Simulation summary

## a-HfO2 with a surface OH coverage of 6.7 per nm², reaction [C4H7O2]* + Hf(NMe2)4 → NMe2* + [C4H7O2]Hf(NMe2)3* (Hf(NMe2)4 = tetrakis(dimethylamido)hafnium) at a full inhibitor layer of butanoic acid (bound by nPrCOOH + OH* → C4H7O2* + H2O; 5.0 per nm²), A = 1.19 nm², P = 10 Pa
transition-state theory on optB88-vdW//r2SCAN+rVV10 results
remark: not checked against measurements; from a constrained structure, not a true saddle; one patch of a glass that a learned potential made; with estimated vibrations
Arrhenius activation energy of the reaction from the adsorbed state (250 °C): 3.43 eV
log10 of the rate constant of the reaction from the adsorbed state in s⁻¹ (250 °C): -25.6
log10 of the reaction probability per collision (250 °C): -36.4

## a-SiO2 with a surface OH coverage of 4.1 per nm², reaction C2F3O2* + H2O → CF3COOH + OH* at a full inhibitor layer of CF3COOH (bound by CF3COOH + OH* → C2O2F3* + H2O; 3.4 per nm²), A = 1.45 nm², P = 10 Pa
transition-state theory on HSE06-D3(BJ)//r2SCAN+rVV10 results
remark: r2SCAN+rVV10 missed its lab check on layers' densities and losses; an unconfirmed saddle; one patch of a glass that a learned potential made; the slab has a lower form; with estimated vibrations
Arrhenius activation energy of the reaction from the adsorbed state (250 °C): 0.82 eV
log10 of the rate constant of the reaction from the adsorbed state in s⁻¹ (250 °C): 6.8
log10 of the reverse rate constant in s⁻¹ (250 °C): 7.5
log10 of the reaction probability per collision (250 °C): -5.2

## clean (100) surface of TiN, reaction Mo(CO)6 → Mo(CO)5* + CO* at a full inhibitor layer of thiophene (bound by thiophene → C4H3S* + ½ H2; 3.9 per nm²), less one molecule per cell,, A = 1.78 nm², P = 10 Pa
transition-state theory on r2SCAN+rVV10 results
remark: not checked against measurements; the inhibitors move aside, over an unknown barrier; with estimated vibrations
Arrhenius activation energy of the reaction from the adsorbed state (250 °C): 1.04 eV
log10 of the prefactor of the reaction from the adsorbed state in s⁻¹ (250 °C): 13.1
log10 of the rate constant of the reaction from the adsorbed state in s⁻¹ (250 °C): 3.0
log10 of the forward rate per site in s⁻¹, ignoring the reverse reaction (250 °C): -1.0